First-principles data

[HSE06] Ca2BiS (space group R-3m): density of states within about 0.4 eV of the Fermi level = 0.248 states/eV per atom
[optB88-vdW] monoclinic AlWO₄ (space group C2/m), point defect Ge_{Al}, on 1 of 6 sublattice sites: calculated widest gap near the Fermi level = 0.818 eV, calculated gap between filled and empty levels = 0.072 eV
[PBEsol] Hf5Fe4Al (space group P4/mmm), (101) surface, 12.2 Å film: mean distance to the nearest neighbour = 2.629 Å, distance between the film's outermost nuclei = 11.32 Å, shortest distance between two atoms = 2.434 Å
[HSE06] tetragonal MgBa₂Ge₂O₇ (space group P4̄2₁m), point defect In_{Ge}, on 1 of 4 sublattice sites: calculated widest gap near the Fermi level = 3.820 eV, calculated gap between filled and empty levels = 0.629 eV, net spin moment of the cell = 1 μB, largest spin moment on one atom = 0.610 μB
[HISS] orthorhombic ordered Cd₀.₄Zn₀.₆S₀.₈Se₀.₂ (space group Imm2), (100) surface plane, 5.9-Å-thick slab: electron affinity = 3.47 eV
[r²SCAN] tetragonal KHBr₂ (space group I4/mcm): elastic constant C44 = 5.74 GPa, Poisson's ratio (Hill average) = 0.264, longitudinal speed of sound in a polycrystal = 2.857 km/s, transverse speed of sound in a polycrystal = 1.619 km/s, elastic Debye temperature = 177.2 K
[HSEsol] tetragonal Ni₃PtGe₂ (space group P4mm): density of states within about 0.4 eV of the Fermi level = 0.173 states/eV per atom
[AM05] alpha-MoB₂ (space group P6/mmm), neutral point defect V_{Mo}, 24-site supercell, μ_Mo at the Mo-rich limit (remark: doubtful: it includes the strain energy of another functional's geometry): formation energy = 0.84 eV